TaMoS4 in P-6m2, no. 187 (ε_biax = +1.5% in the (0001) plane, all other strains zero) was studied in DFT-LDA, where its calculated band gap equals 0.00 eV. Within GGA-PBE, rhodochrosite (manganese carbonate) (-1% (10-10) biaxial strain) is found to have a largest spin moment on one atom of 4.812 μB. In experiments on unstrained MnCO3 (calcite, R-3c), the ordered moment is 5 μB (for Mn). Within PET-OMAD-S (machine-learned potential), Ba2SbI in P4/mmm, no. 123 (+0.8% (001) biaxial strain) (remark: without LO-TO splitting) is found to have a highest zone-center phonon of 111 cm-1. Pb4Zn2SeTe5 in Pm, no. 6 (uniaxially strained by +1% along [100], zero transverse strain) was studied in GGA-PBE, where its mean distance to the nearest neighbour equals 2.852 Å, its shortest distance from Se to its first shell of neighbours equals 2.931 Å and its longest distance from Se to its first shell of neighbours equals 3.195 Å. Within DFT-LDA, InB5As6 in Amm2, no. 38 is found to have a density of states within about 0.4 eV of the Fermi level of 0.088 states/eV per atom. A 2D sheet of SnPt2Se6 was studied in GGA-PBEsol, where its ionization potential equals 5.44 eV. RuMoN2 in P4/mmm was studied in GGA-PBEsol, where its density equals 9.545 g/cm³, its mean distance to the nearest neighbour equals 2.125 Å, its lattice constant a equals 3.035 Å, its lattice constant c equals 4.249 Å and its mean distance from the Ru site to its 6 nearest neighbours equals 2.139 Å. LiMg in P-6m2, no. 187 (+0.75% (10-10) biaxial strain) was studied in CHGNet 0.3.0 (machine-learned potential), where its lowest optical phonon at the zone centre (negative if imaginary) equals 111.0 cm⁻¹. SnSSe in P3m1, no. 156 (P3m1 atomic arrangement with 10% mixed pairs) was studied in LDA (VWN) (remark: doubtful: it includes the strain energy of another functional's geometry), where its energy relative to the P3m1 order with 20% unlike pairs equals -0.020 meV/atom. Within PET-OMat-S (machine-learned potential), Cu2In2S3Se in C2 is found to have a bulk modulus of 61 GPa. aluminum nitride (AlN) in P-6m2, no. 187 (starting from the WC-type structure) was studied in r2SCAN+rVV10, where its formation energy equals -0.81 eV/atom. Experimentally, AlN (P63mc) has a formation enthalpy of -76.5 kcal/mol (298 K). Within r²SCAN, SrMn3O6 in C2/m is found to have a magnetic moment of 1.10 μB/atom.